Formula & Symmetry & Functional & Magnetic moment per atom [Bohr magnetons per atom] \\
\hline
Cu$_2$ScGdO$_2$Te$_2$ & P4mm & TASK & 0.87 \\